Calculated properties

Ca6Ir2Au (space group Immm)
functional: r2SCAN meta-GGA
volume: 27.1 Å³ per atom

Fe₁₀ZnAl₅ (space group I422)
functional: r2SCAN meta-GGA
mean Bader basin volume (Fe): 14.8 Å³
mean Bader basin volume (Zn): 15.7 Å³
mean Bader basin volume (Al): 7.8 Å³

Rb₂NaCrBr₆ (space group Fm-3m)
functional: r2SCAN+U+rVV10
mean Bader charge (Rb): 0.88 e
mean Bader charge (Na): 0.87 e
mean Bader charge (Cr): 1.52 e
mean Bader charge (Br): -0.69 e

HfZrTiNb (space group P4mm)
functional: r2SCAN meta-GGA
mean Bader charge (Hf): -0.03 e
mean Bader charge (Zr): 0.61 e
mean Bader charge (Ti): 0.57 e
mean Bader charge (Nb): -1.14 e

RbNaY₂F₈ (space group Pmmm)
functional: r2SCAN+SOC
r2SCAN gap with the coupling: 7.19 eV

Eu₂(SO₄)₃ (space group R-3c)
functional: r2SCAN meta-GGA
electron density of states mass: 7.6 m_e
effective density of conduction states at 300 K: 5.2e+20 per cm³
distance to the next conduction band of its spin: 0.00 eV
distance to the conduction bottom of the other spin: 3.91 eV
hole mass: 10 m_e
hole density of states mass: 7.7 m_e

Ca₃Pd₈Ga (space group R3m)
functional: r2SCAN meta-GGA
mean Bader charge (Ca): 1.39 e
mean Bader charge (Pd): -0.55 e
mean Bader charge (Ga): 0.25 e

Hf₄PtGe (space group P4/mcc)
functional: r2SCAN meta-GGA
absorption of a small sphere in water (400 to 700 nm): 16 μm²/μm³
absorption of a small sphere in water (700 to 1350 nm): 6.0 μm²/μm³

FrTlCl₃ (space group R-3)
functional: HSE06 hybrid DFT
computed band gap: 1.60 eV

Zn₂Ga (space group Pnma)
functional: r2SCAN meta-GGA
volume: 15.9 Å³ per atom

WRu₂Ir (space group Ama2)
functional: r2SCAN meta-GGA
states at the Fermi level: 0.63 per eV per atom

CrPaOsO₆ (space group P-31c)
functional: HSE06 hybrid DFT
sizes of the largest moments within atomic spheres (Cr): 2.41 μB
sizes of the largest moments within atomic spheres (Os): 1.02 μB

ordered VI₁.₅Br₁.₅ (space group Pm)
functional: r2SCAN+U+rVV10
energy above hull: 50 meV/atom
density: 4.62 g/cm³
formation energy with spin-orbit coupling: -0.768 eV/atom

YPd2Ag (space group Fm-3m)
functional: r2SCAN meta-GGA
states at the Fermi level: 0.51 per eV per atom

YTa₆Sn₆ (space group P6/mmm)
functional: r2SCAN meta-GGA
interband ε2 (0.5 eV): 56
interband ε2 (0.75 eV): 52
interband ε2 (1 eV): 39
interband ε2 (1.25 eV): 31
interband ε2 (1.5 eV): 31
interband ε2 (2 eV): 19

YbPd2Ge2 (space group I4/mmm)
functional: r2SCAN meta-GGA
field gradient Vzz (Pd): 1.46 ×10²¹ V/m²
field gradient's asymmetry (Pd): 0.00
quadrupole coupling size (Pd): 23.2 MHz
highest NQR line (Pd): 6.97 MHz
field gradient Vzz (Ge): 4.26 ×10²¹ V/m²
field gradient's asymmetry (Ge): 0.00

ordered ScAs₀.₂₅P₀.₇₅ (space group Cmmm)
functional: r2SCAN meta-GGA
mean Bader charge (Sc): 1.70 e
mean Bader charge (As): -1.63 e
mean Bader charge (P): -1.73 e

langbeinite-type Cs₂Ni₂Mo₃O₁₂
functional: HSE06 hybrid DFT
computed least direct gap: 5.11 eV

Tl₃Pm₂YSe₆ (space group C2/m)
functional: r2SCAN+rVV10
remark: 4f levels left out
energy above hull: 2 meV/atom
density: 6.88 g/cm³
formation energy with spin-orbit coupling: -1.564 eV/atom

Pd₅Cu₇ (space group C2/m)
functional: r2SCAN meta-GGA
mean Bader charge (Pd): -0.26 e
mean Bader charge (Cu): 0.19 e

CsPu(SO4)2 (space group R-3)
functional: r2SCAN+U
nearest neighbours (S–O): 1.45 Å
nearest neighbours (Pu–O): 2.37 Å
nearest neighbours (Cs–O): 3.18 Å

In6ReO12 (space group R-3)
functional: r2SCAN meta-GGA
computed band gap: 0.45 eV

La2PtAu3 (space group Pmm2)
functional: r2SCAN meta-GGA
electrons per atom (filled shells, La 5d): 2.1
band centre from the Fermi level (filled shells, La 5d): -2.93 eV
electrons per atom (filled shells, La 4f): 0.2
band centre from the Fermi level (filled shells, La 4f): -2.47 eV
electrons per atom (filled shells, Pt 5d): 9.1
band centre from the Fermi level (filled shells, Pt 5d): -2.92 eV

TaMnIr2 (space group P4/mmm)
functional: r2SCAN meta-GGA
net moment: 0.00 μB per atom

CsRbCa2P2 (space group P4mm)
functional: HSE06 hybrid DFT
computed least direct gap: 2.65 eV
computed band gap with spin-orbit coupling: 2.32 eV

Sc6RhCu2 (space group Immm)
functional: r2SCAN meta-GGA
resistivity times mean free path along worst axis: 35.9 ×10⁻¹⁶ Ω m²

BaYCrO₄ (space group Pnma)
functional: HSE06 hybrid DFT
computed band gap: 3.11 eV

La7NiPt4 (space group Cm)
functional: r2SCAN meta-GGA
resistivity times mean free path along worst axis: 30.9 ×10⁻¹⁶ Ω m²

TbUSe4 (space group C2/m)
functional: r2SCAN+rVV10
electron mass within layers: 5.7 m_e
electron density of states mass: 6.7 m_e
effective density of conduction states at 300 K: 4.4e+20 per cm³
distance to the next conduction band of its spin: 0.02 eV
hole mass: 1.1 m_e
hole mass within layers: 0.83 m_e

PdSnF₆ (space group R-3)
functional: r2SCAN meta-GGA
bulk modulus: 26 GPa

Mg₅GeBr₁₂ (space group C2/m)
functional: r2SCAN+rVV10 shifted to the HSE06 gap
refractive index at 589 nm (perpendicular to the ab plane): 1.97
refractive index at 589 nm (along a): 2.02
refractive index at 589 nm (along b): 2.02

RhPdSi (space group F-43m)
functional: r2SCAN meta-GGA
colour CIELAB (L*): 80
colour CIELAB (a*): -4
colour CIELAB (b*): 11
colour CIELAB (C*): 12